DFT results

| formula | symmetry | case | theory | remark | result |
|---|---|---|---|---|---|
| Pb2CdSSe2 | I4mm, No. 107 | under biaxial strain of -1.6% in the (001) plane | DFT-PBEsol | - | mean atomic volume 25 Å³/atom |
| In2Si2O7 | Fd-3m, No. 227 | under biaxial strain of -1% in the (001) plane | DFT-PBEsol | - | effective mass of electrons 0.28 m₀ |
| MgLa2CoO6 | R-3, No. 148 | +1.6% [0001] uniaxial strain | DFT-r2SCAN | - | net magnetic moment μ 0.1 μB/atom |
| Na4GaCl5 | C2/m, No. 12 | under biaxial strain of +1% in the (001) plane | DFT-r2SCAN | - | hole effective mass mh* harmonically averaged over directions 2.320 m₀; elastic strain energy 0.495 meV per atom; mean in-plane stress σ∥ (positive = tensile) 0.478 GPa |
| Rb2CdGeSe4 | C2 | - | DFT-r2SCAN | - | E_rel (reference: I-4 ordering, 100% unlike pairs) 44.36 meV per atom |
| LaFe4Al8 | I4/mmm, No. 139 | - | r²SCAN+rVV10 | - | calculated energy gap 0.0 eV |
| C3H5N3O8 | Cmc21 | at 2 GPa | rVV10 | doubtful | hole effective mass mh* harmonically averaged over directions 5.407 m₀ |
| Pb2SnSiP4 | I-4, No. 82 | - | PET-OMAD-S (machine-learned potential) | - | mean atomic volume 24 Å³/atom |